Relaxed structures from a DFT study of W5Si3 (I4/mcm); W5Si3-type structure, in tension along [100]

They can include metastable forms, forms that only their symmetry keeps from distorting, and reference structures, such as a clean host or a free molecule. Many lattices were held, and may come from another functional.

The crystal (W5Si3), relaxed in r2SCAN with its tensile strain held at 1% and its other strains free:
{"group": "Ibam", "cell": {"a": 9.583, "b": 9.71, "c": 4.925}, "sites": [["Si", "4b", 0, 0.5, 0.25], ["Si", "8j", 0.1679, 0.1677, 0.5], ["W", "4a", 0, 0, 0.25], ["W", "8j", 0.0754, 0.2764, 0], ["W", "8j", 0.2239, 0.424, 0.5]]}

The crystal (W5Si3), relaxed in r2SCAN with its tensile strain held at 2.5% and its other strains free:
{"group": "Ibam", "cell": {"a": 9.538, "b": 9.854, "c": 4.907}, "sites": [["Si", "4b", 0, 0.5, 0.25], ["Si", "8j", 0.1679, 0.1674, 0], ["W", "4a", 0, 0, 0.25], ["W", "8j", 0.0754, 0.2764, 0.5], ["W", "8j", 0.2242, 0.4231, 0]]}

The crystal (W5Si3), relaxed in r2SCAN with its tensile strain held at 5% and its other strains free:
{"group": "Ibam", "cell": {"a": 9.471, "b": 10.095, "c": 4.874}, "sites": [["Si", "4b", 0, 0.5, 0.25], ["Si", "8j", 0.1677, 0.1667, 0], ["W", "4a", 0, 0, 0.25], ["W", "8j", 0.0758, 0.276, 0.5], ["W", "8j", 0.2247, 0.4215, 0]]}

The crystal (W5Si3), relaxed in r2SCAN with its tensile strain held at 7.5% and its other strains free:
{"group": "Ibam", "cell": {"a": 9.402, "b": 10.335, "c": 4.843}, "sites": [["Si", "4b", 0, 0.5, 0.25], ["Si", "8j", 0.1675, 0.1658, 0], ["W", "4a", 0, 0, 0.25], ["W", "8j", 0.0762, 0.2749, 0.5], ["W", "8j", 0.225, 0.4195, 0]]}

The crystal (W5Si3), relaxed in r2SCAN with its tensile strain held at 10% and its other strains free:
{"group": "Ibam", "cell": {"a": 9.328, "b": 10.575, "c": 4.818}, "sites": [["Si", "4a", 0, 0, 0.25], ["Si", "8j", 0.1679, 0.3361, 0.5], ["W", "4b", 0, 0.5, 0.25], ["W", "8j", 0.0763, 0.2277, 0], ["W", "8j", 0.2247, 0.083, 0.5]]}

The crystal (W5Si3), relaxed in r2SCAN with its tensile strain held at 12.5% and its other strains free:
{"group": "Ibam", "cell": {"a": 9.254, "b": 10.816, "c": 4.796}, "sites": [["Si", "4a", 0, 0, 0.25], ["Si", "8j", 0.1687, 0.3384, 0], ["W", "4b", 0, 0.5, 0.25], ["W", "8j", 0.0763, 0.2308, 0.5], ["W", "8j", 0.2241, 0.0854, 0]]}

The crystal (W5Si3), relaxed in r2SCAN with its tensile strain held at 15% and its other strains free:
{"group": "Ibam", "cell": {"a": 9.188, "b": 11.056, "c": 4.775}, "sites": [["Si", "4a", 0, 0, 0.25], ["Si", "8j", 0.1696, 0.3408, 0.5], ["W", "4b", 0, 0.5, 0.25], ["W", "8j", 0.0764, 0.2337, 0], ["W", "8j", 0.2236, 0.0873, 0.5]]}

The crystal (W5Si3), relaxed in r2SCAN with its tensile strain held at 20% and its other strains free:
{"group": "Ibam", "cell": {"a": 9.063, "b": 11.537, "c": 4.738}, "sites": [["Si", "4a", 0, 0, 0.25], ["Si", "8j", 0.1714, 0.3462, 0.5], ["W", "4b", 0, 0.5, 0.25], ["W", "8j", 0.0776, 0.24, 0], ["W", "8j", 0.2228, 0.0904, 0.5]]}

The crystal (W5Si3), relaxed in r2SCAN with its tensile strain held at 22.5% and its other strains free:
{"group": "Ibam", "cell": {"a": 8.999, "b": 11.777, "c": 4.724}, "sites": [["Si", "4a", 0, 0, 0.25], ["Si", "8j", 0.1722, 0.3488, 0], ["W", "4b", 0, 0.5, 0.25], ["W", "8j", 0.0787, 0.2427, 0.5], ["W", "8j", 0.2228, 0.0907, 0]]}

The crystal (W5Si3), relaxed in r2SCAN with its tensile strain held at 25% and its other strains free:
{"group": "Ibam", "cell": {"a": 8.937, "b": 12.017, "c": 4.72}, "sites": [["Si", "4a", 0, 0, 0.25], ["Si", "8j", 0.175, 0.3531, 0], ["W", "4b", 0, 0.5, 0.25], ["W", "8j", 0.0794, 0.2493, 0.5], ["W", "8j", 0.2248, 0.0856, 0]]}

The crystal (W5Si3), relaxed in r2SCAN with its tensile strain held at 17.5% and its other strains free:
{"group": "Ibam", "cell": {"a": 9.127, "b": 11.296, "c": 4.755}, "sites": [["Si", "4a", 0, 0, 0.25], ["Si", "8j", 0.1705, 0.3435, 0.5], ["W", "4b", 0, 0.5, 0.25], ["W", "8j", 0.0769, 0.2368, 0], ["W", "8j", 0.2232, 0.0889, 0.5]]}

The crystal (W5Si3), relaxed in PBEsol with its tensile strain held at 1% and its other strains free:
{"group": "Ibam", "cell": {"a": 9.569, "b": 9.695, "c": 4.914}, "sites": [["Si", "4b", 0, 0.5, 0.25], ["Si", "8j", 0.1683, 0.168, 0], ["W", "4a", 0, 0, 0.25], ["W", "8j", 0.0751, 0.2758, 0.5], ["W", "8j", 0.2244, 0.4242, 0]]}

The crystal (W5Si3), relaxed in PBEsol with its tensile strain held at 2.5% and its other strains free:
{"group": "Ibam", "cell": {"a": 9.525, "b": 9.839, "c": 4.895}, "sites": [["Si", "4b", 0, 0.5, 0.25], ["Si", "8j", 0.1683, 0.1676, 0], ["W", "4a", 0, 0, 0.25], ["W", "8j", 0.075, 0.2758, 0.5], ["W", "8j", 0.2247, 0.4233, 0]]}

The crystal (W5Si3), relaxed in PBEsol with its tensile strain held at 5% and its other strains free:
{"group": "Ibam", "cell": {"a": 9.458, "b": 10.079, "c": 4.862}, "sites": [["Si", "4b", 0, 0.5, 0.25], ["Si", "8j", 0.1682, 0.1669, 0], ["W", "4a", 0, 0, 0.25], ["W", "8j", 0.0753, 0.2754, 0.5], ["W", "8j", 0.2253, 0.4216, 0]]}

The crystal (W5Si3), relaxed in PBEsol with its tensile strain held at 7.5% and its other strains free:
{"group": "Ibam", "cell": {"a": 9.391, "b": 10.319, "c": 4.83}, "sites": [["Si", "4b", 0, 0.5, 0.25], ["Si", "8j", 0.168, 0.1659, 0.5], ["W", "4a", 0, 0, 0.25], ["W", "8j", 0.0757, 0.2743, 0], ["W", "8j", 0.2255, 0.4197, 0.5]]}

The crystal (W5Si3), relaxed in PBEsol with its tensile strain held at 10% and its other strains free:
{"group": "Ibam", "cell": {"a": 9.319, "b": 10.559, "c": 4.803}, "sites": [["Si", "4a", 0, 0, 0.25], ["Si", "8j", 0.1683, 0.3357, 0.5], ["W", "4b", 0, 0.5, 0.25], ["W", "8j", 0.0759, 0.2279, 0], ["W", "8j", 0.2252, 0.0826, 0.5]]}

The crystal (W5Si3), relaxed in PBEsol with its tensile strain held at 12.5% and its other strains free:
{"group": "Ibam", "cell": {"a": 9.246, "b": 10.799, "c": 4.78}, "sites": [["Si", "4a", 0, 0, 0.25], ["Si", "8j", 0.1688, 0.3379, 0.5], ["W", "4b", 0, 0.5, 0.25], ["W", "8j", 0.0761, 0.2307, 0], ["W", "8j", 0.2247, 0.085, 0.5]]}

The crystal (W5Si3), relaxed in PBEsol with its tensile strain held at 15% and its other strains free:
{"group": "Ibam", "cell": {"a": 9.178, "b": 11.039, "c": 4.759}, "sites": [["Si", "4a", 0, 0, 0.25], ["Si", "8j", 0.1694, 0.3401, 0], ["W", "4b", 0, 0.5, 0.25], ["W", "8j", 0.0764, 0.2332, 0.5], ["W", "8j", 0.2242, 0.0871, 0]]}

The crystal (W5Si3), relaxed in PBEsol with its tensile strain held at 20% and its other strains free:
{"group": "Ibam", "cell": {"a": 9.052, "b": 11.519, "c": 4.719}, "sites": [["Si", "4a", 0, 0, 0.25], ["Si", "8j", 0.1701, 0.3452, 0], ["W", "4b", 0, 0.5, 0.25], ["W", "8j", 0.0781, 0.2384, 0.5], ["W", "8j", 0.2232, 0.0912, 0]]}

The crystal (W5Si3), relaxed in PBEsol with its tensile strain held at 22.5% and its other strains free:
{"group": "Ibam", "cell": {"a": 8.977, "b": 11.759, "c": 4.705}, "sites": [["Si", "4a", 0, 0, 0.25], ["Si", "8j", 0.17, 0.3475, 0], ["W", "4b", 0, 0.5, 0.25], ["W", "8j", 0.0796, 0.2403, 0.5], ["W", "8j", 0.2228, 0.0927, 0]]}

The crystal (W5Si3), relaxed in PBEsol with its tensile strain held at 25% and its other strains free:
{"group": "Ibam", "cell": {"a": 8.901, "b": 11.999, "c": 4.693}, "sites": [["Si", "4a", 0, 0, 0.25], ["Si", "8j", 0.1693, 0.3496, 0], ["W", "4b", 0, 0.5, 0.25], ["W", "8j", 0.0812, 0.242, 0.5], ["W", "8j", 0.2226, 0.0936, 0]]}

The crystal (W5Si3), relaxed in PBEsol with its tensile strain held at 27.5% and its other strains free:
{"group": "Ibam", "cell": {"a": 8.83, "b": 12.239, "c": 4.689}, "sites": [["Si", "4a", 0, 0, 0.25], ["Si", "8j", 0.1717, 0.353, 0], ["W", "4b", 0, 0.5, 0.25], ["W", "8j", 0.0821, 0.2465, 0.5], ["W", "8j", 0.2235, 0.0912, 0]]}

The crystal (W5Si3), relaxed in PBEsol with its tensile strain held at 17.5% and its other strains free:
{"group": "Ibam", "cell": {"a": 9.114, "b": 11.279, "c": 4.738}, "sites": [["Si", "4a", 0, 0, 0.25], ["Si", "8j", 0.1698, 0.3426, 0], ["W", "4b", 0, 0.5, 0.25], ["W", "8j", 0.077, 0.2358, 0.5], ["W", "8j", 0.2236, 0.0892, 0]]}

The crystal (W5Si3), relaxed in RPBE with its tensile strain held at 1% and its other strains free:
{"group": "Ibam", "cell": {"a": 9.673, "b": 9.801, "c": 4.983}, "sites": [["Si", "4a", 0, 0, 0.25], ["Si", "8j", 0.1681, 0.3322, 0], ["W", "4b", 0, 0.5, 0.25], ["W", "8j", 0.0751, 0.224, 0.5], ["W", "8j", 0.2242, 0.0759, 0]]}

The crystal (W5Si3), relaxed in RPBE with its tensile strain held at 2.5% and its other strains free:
{"group": "Ibam", "cell": {"a": 9.628, "b": 9.947, "c": 4.964}, "sites": [["Si", "4a", 0, 0, 0.25], ["Si", "8j", 0.1682, 0.3325, 0], ["W", "4b", 0, 0.5, 0.25], ["W", "8j", 0.075, 0.224, 0.5], ["W", "8j", 0.2245, 0.0768, 0]]}

The crystal (W5Si3), relaxed in RPBE with its tensile strain held at 5% and its other strains free:
{"group": "Ibam", "cell": {"a": 9.561, "b": 10.189, "c": 4.931}, "sites": [["Si", "4a", 0, 0, 0.25], ["Si", "8j", 0.168, 0.3333, 0], ["W", "4b", 0, 0.5, 0.25], ["W", "8j", 0.0754, 0.2246, 0.5], ["W", "8j", 0.225, 0.0784, 0]]}

The crystal (W5Si3), relaxed in RPBE with its tensile strain held at 7.5% and its other strains free:
{"group": "Ibam", "cell": {"a": 9.494, "b": 10.432, "c": 4.897}, "sites": [["Si", "4a", 0, 0, 0.25], ["Si", "8j", 0.1678, 0.3343, 0.5], ["W", "4b", 0, 0.5, 0.25], ["W", "8j", 0.076, 0.2258, 0], ["W", "8j", 0.2252, 0.0804, 0.5]]}

The crystal (W5Si3), relaxed in RPBE with its tensile strain held at 10% and its other strains free:
{"group": "Ibam", "cell": {"a": 9.418, "b": 10.674, "c": 4.871}, "sites": [["Si", "4a", 0, 0, 0.25], ["Si", "8j", 0.1682, 0.336, 0.5], ["W", "4b", 0, 0.5, 0.25], ["W", "8j", 0.0761, 0.2283, 0], ["W", "8j", 0.2248, 0.0829, 0.5]]}

The crystal (W5Si3), relaxed in RPBE with its tensile strain held at 12.5% and its other strains free:
{"group": "Ibam", "cell": {"a": 9.346, "b": 10.917, "c": 4.847}, "sites": [["Si", "4a", 0, 0, 0.25], ["Si", "8j", 0.1689, 0.3383, 0.5], ["W", "4b", 0, 0.5, 0.25], ["W", "8j", 0.0762, 0.2313, 0], ["W", "8j", 0.2242, 0.0854, 0.5]]}

The crystal (W5Si3), relaxed in RPBE with its tensile strain held at 15% and its other strains free:
{"group": "Ibam", "cell": {"a": 9.28, "b": 11.16, "c": 4.824}, "sites": [["Si", "4a", 0, 0, 0.25], ["Si", "8j", 0.1698, 0.3407, 0.5], ["W", "4b", 0, 0.5, 0.25], ["W", "8j", 0.0764, 0.2341, 0], ["W", "8j", 0.2238, 0.0872, 0.5]]}

The crystal (W5Si3), relaxed in RPBE with its tensile strain held at 20% and its other strains free:
{"group": "Ibam", "cell": {"a": 9.153, "b": 11.645, "c": 4.785}, "sites": [["Si", "4a", 0, 0, 0.25], ["Si", "8j", 0.171, 0.3458, 0], ["W", "4b", 0, 0.5, 0.25], ["W", "8j", 0.078, 0.2398, 0.5], ["W", "8j", 0.2229, 0.0908, 0]]}

The crystal (W5Si3), relaxed in RPBE with its tensile strain held at 22.5% and its other strains free:
{"group": "Ibam", "cell": {"a": 9.084, "b": 11.887, "c": 4.771}, "sites": [["Si", "4a", 0, 0, 0.25], ["Si", "8j", 0.1712, 0.3483, 0.5], ["W", "4b", 0, 0.5, 0.25], ["W", "8j", 0.0793, 0.2419, 0], ["W", "8j", 0.2228, 0.0917, 0.5]]}

The crystal (W5Si3), relaxed in RPBE with its tensile strain held at 25% and its other strains free:
{"group": "Ibam", "cell": {"a": 9.008, "b": 12.13, "c": 4.761}, "sites": [["Si", "4a", 0, 0, 0.25], ["Si", "8j", 0.171, 0.3508, 0.5], ["W", "4b", 0, 0.5, 0.25], ["W", "8j", 0.0808, 0.2442, 0], ["W", "8j", 0.223, 0.0919, 0.5]]}

The crystal (W5Si3), relaxed in RPBE with its tensile strain held at 27.5% and its other strains free:
{"group": "Ibam", "cell": {"a": 8.951, "b": 12.373, "c": 4.765}, "sites": [["Si", "4a", 0, 0, 0.25], ["Si", "8j", 0.1763, 0.3556, 0.5], ["W", "4b", 0, 0.5, 0.25], ["W", "8j", 0.0814, 0.2521, 0], ["W", "8j", 0.2256, 0.0849, 0.5]]}

The crystal (W5Si3), relaxed in RPBE with its tensile strain held at 17.5% and its other strains free:
{"group": "Ibam", "cell": {"a": 9.217, "b": 11.402, "c": 4.803}, "sites": [["Si", "4a", 0, 0, 0.25], ["Si", "8j", 0.1703, 0.3432, 0], ["W", "4b", 0, 0.5, 0.25], ["W", "8j", 0.0771, 0.2369, 0.5], ["W", "8j", 0.2233, 0.0892, 0]]}
